Calculated properties

Formula & System & Method & Remark & Surface deformation energy [eV] & Adsorbate contribution to the deformation energy [eV] & Adsorbate-slab interaction energy, excluding deformation energies [eV] & Nonlocal dispersion contribution to the adsorption energy [eV] \\
\hline
3-hexyne adsorbed on α-cristobalite SiO2(101) with 2.4 OSiMe3 and 2.4 OH per nm² & coverage 0.61 per nm², intact & r2SCAN+rVV10 & distant slab atoms move, so it may depend on the cell's size; one of several forms of this termination; at best metastable, as a reacted form is lower in r2SCAN+rVV10 & 0.24 & 0.01 & -0.99 & -0.54 \\
acetic acid adsorbed on fluorinated monoclinic HfO2(-111), with 18.3 F per nm² & coverage 0.76 per nm², intact & r2SCAN+rVV10 & the surface is metastable, as it has a lower form; a bond of the surface opens & 0.83 & 0.19 & -2.53 & -0.30 \\